Computed values

1. trigonal Zn5Ni5CdCa in P3m1: MACE-MPA-0 (machine-learned potential) (remark: doubtful: the cell and its end members may not have kept one structure) alloy formation enthalpy from the P-3m1 parent compounds Ca2Ni5Zn5 and Cd2Ni5Zn5 1.379 meV atom⁻¹